Computed values

| Compound | Space group | Case | Method | Remark | Excess energy per unit surface area vs. the bulk and free H2 molecules [J m-2] |
|---|---|---|---|---|---|
| zinc-blende Si0.5Ge0.5(110) | F-43m | 9.9 Å slab, dangling bonds saturated with H | DFT-PBE | - | 0.230 |
| 4H-SiC(10-10) | P6_3mc | 10.7 Å slab, dangling bonds saturated with H | DFT-PBEsol | - | -0.017 |
| cubic diamond (C) | - | (111)-oriented surface, 22.6 Å slab, dangling bonds saturated with H | PBE+D3(BJ) | doubtful: it includes the strain energy of another functional's geometry | -0.698 |
| SnSi2Ge3(11-20) | P3m1 | 8.2 Å slab, dangling bonds saturated with H | DFT-PBE | - | 0.206 |
| lonsdaleite Ge(10-11) | - | 10.7 Å slab, dangling bonds saturated with H | PW91 | - | 0.386 |
| open-framework Si (Si24) | - | (001)-oriented surface, 19.0 Å slab, dangling bonds saturated with H | DFT-PBEsol | - | 0.098 |